1. LaZnPO in P4/nmm: r2SCAN shear modulus 44.6 GPa, Young's modulus 113 GPa, Poisson ratio 0.27, density 5.75 g/cm³, hydrostatic bulk modulus 78.3 GPa, universal anisotropy index 0.43
2. HfTiRuRh in F4̄3m: r2SCAN shear modulus 51.0 GPa, Young's modulus 141 GPa, Poisson ratio 0.39, density 11.3 g/cm³, hydrostatic bulk modulus 205 GPa, universal anisotropy index 0.72
3. KZnBe₃F₉ in P6̄c2: r2SCAN shear modulus 23.9 GPa, Young's modulus 62.3 GPa, Poisson ratio 0.30, density 2.79 g/cm³, hydrostatic bulk modulus 52.9 GPa, universal anisotropy index 0.02
4. Au₂CuIn in Pmmn: r2SCAN shear modulus 16.2 GPa, Young's modulus 46.4 GPa, Poisson ratio 0.44, density 14 g/cm³, hydrostatic bulk modulus 118 GPa, universal anisotropy index 3.2
5. C₂₀H₂₀I₂N₈ in P1̄: r²SCAN+rVV10 shear modulus 6.1 GPa, Young's modulus 16.0 GPa, Poisson ratio 0.31, density 1.93 g/cm³, hydrostatic bulk modulus 11.0 GPa, universal anisotropy index 18
6. LaInSn2 in P4/mmm: r2SCAN shear modulus 29.4 GPa, Young's modulus 75.4 GPa, Poisson ratio 0.28, density 7.43 g/cm³, hydrostatic bulk modulus 58.3 GPa, universal anisotropy index 0.41
7. CaPdPt₂Si₂ in P3̄m1: r2SCAN shear modulus 45.4 GPa, Young's modulus 121 GPa, Poisson ratio 0.33, density 9.42 g/cm³, hydrostatic bulk modulus 105 GPa, universal anisotropy index 1.6
8. BaZnGeSe4 in Ama2: r²SCAN+rVV10 shear modulus 17.3 GPa, Young's modulus 43.9 GPa, Poisson ratio 0.27, density 4.92 g/cm³, hydrostatic bulk modulus 31.2 GPa, universal anisotropy index 0.33 [experiment: density 4.897 g/cm³ (orthorhombic, from X-ray cell)]
9. Ce₂Mo₂C₃ in C2/m: r2SCAN shear modulus 86.7 GPa, Young's modulus 217 GPa, Poisson ratio 0.25, density 7.94 g/cm³, hydrostatic bulk modulus 142 GPa, universal anisotropy index 0.35
10. BaNb₅O₈ in P4/m: r2SCAN shear modulus 92.4 GPa, Young's modulus 238 GPa, Poisson ratio 0.29, density 6.71 g/cm³, hydrostatic bulk modulus 184 GPa, universal anisotropy index 0.89
11. LaZnAl₂Si in I4mm: r2SCAN shear modulus 43.4 GPa, Young's modulus 111 GPa, Poisson ratio 0.28, density 4.90 g/cm³, hydrostatic bulk modulus 84.6 GPa, universal anisotropy index 0.64
12. Ti4Rh3Cu4 in Immm: r2SCAN shear modulus 64.2 GPa, Young's modulus 172 GPa, Poisson ratio 0.34, density 8.27 g/cm³, hydrostatic bulk modulus 181 GPa, universal anisotropy index 1.0
13. Mn₂FeAlC in P4/mmm: r2SCAN shear modulus 82.8 GPa, Young's modulus 207 GPa, Poisson ratio 0.25, density 5.69 g/cm³, hydrostatic bulk modulus 136 GPa, universal anisotropy index 0.39
14. SrZr₄N₆ in Cmcm: r2SCAN shear modulus 107 GPa, Young's modulus 269 GPa, Poisson ratio 0.26, density 6.03 g/cm³, hydrostatic bulk modulus 184 GPa, universal anisotropy index 0.31
15. Dy₃CuGeSe₇ in P6₃: r2SCAN shear modulus 27.2 GPa, Young's modulus 70.5 GPa, Poisson ratio 0.29, density 6.98 g/cm³, hydrostatic bulk modulus 53.7 GPa, universal anisotropy index 1.2 [experiment: density 7.118 g/cm³ (hexagonal, single crystal, calculated from X-ray cell)]
16. Pt₂AgGa in P4/mmm: r2SCAN shear modulus 57.3 GPa, Young's modulus 155 GPa, Poisson ratio 0.35, density 15.3 g/cm³, hydrostatic bulk modulus 177 GPa, universal anisotropy index 0.33